We ran DFT (r2SCAN) on the F_O defect in amorphous InGaZnO4 with a low mass density of 5.24 g cm⁻³ (at an O site originally bonded to Zn at 1.86 Å, Zn at 1.89 Å, In at 2.05 Å, Fermi level at the conduction band minimum, against ½F2 and ½O2) (remark: a learned potential made the glass; not checked against measurements; one site in one model; in a larger cell the conduction band may take its electrons; includes a lasting rearrangement of the glass) and found that its formation energy (charge -1) is 0.48 eV. We ran r²SCAN+rVV10//rev-vdW-DF2 on CHC(O)O on Ru(10-15) (remark: the same calculation in rev-vdW-DF2 missed its lab check) and found that its formation energy (against CH4(g), H2O(g) and H2(g)) is 1.82 eV. We ran HISS on near-interface oxygen vacancy in a-SiO2/a-InGaZnO4 (4.3 Å into the amorphous SiO2 from interface 2, at a site bonded to 2 Si, Fermi level at the VBM of amorphous InGaZnO4, against O2 molecules) (remark: one site in one model; not converged with the cell's size; not checked against measurements) and found that its formation energy (charge +1) is 3.98 eV. We ran hybrid DFT (HSE06) on interstitial O in amorphous Ga-Zn oxide (Ga:Zn = 1:1) (at a site where it rests at charge 0 as a peroxide ion, with O bonded to Ga at 1.88 Å, Zn at 1.99 Å, and O bonded to Zn at 1.98 Å, Zn at 1.98 Å, Fermi level at the conduction band minimum, against ½O2) (remark: a learned potential made the glass; not checked against measurements, and a related check on crystals missed; one site in one model) and found that its formation energy (charge 0) is 1.01 eV and its formation energy (charge -2) is -0.97 eV. We ran RPBE//rev-vdW-DF2 on SiN(CH3)2 adsorbate on Mo3Si(110), Si-terminated (remark: the same calculation in rev-vdW-DF2 missed its lab check) and found that its formation energy (against CH4(g), NH3(g), SiH4(g) and H2(g)) is 1.87 eV. When (CH3)3CN on Mo(111) is calculated with RPBE//rev-vdW-DF2 (remark: the same calculation in rev-vdW-DF2 missed its lab check), the formation energy (against CH4(g), NH3(g) and H2(g)) is 3.45 eV. When CH2CH2OH adsorbed on Rh(111) precovered with 6.0 Cl per nm² (1.01 nm² cell) is calculated with rev-vdW-DF2 (remark: this method missed its lab check on clean surfaces), the formation energy (against CH4(g), H2O(g) and H2(g)) is 1.50 eV and the change in adsorption energy from the clean surface (positive if weaker) is 0.11 eV. When flake-C10 adsorbed on Ir(111) (flake-C10: two fused rings of six bare carbon atoms) is calculated with optB88-vdW//rev-vdW-DF2 (remark: the same calculation in rev-vdW-DF2 missed its lab check), the formation energy (against CH4(g) and H2(g)) is 17.94 eV. When cyclo[CCHCHCHCH] adsorbed on Ni/Si-terminated NiSi(010) (axes b < a < c) is calculated with rev-vdW-DF2 (remark: this method missed its lab check), the formation energy (against CH4(g) and H2(g)) is 4.95 eV.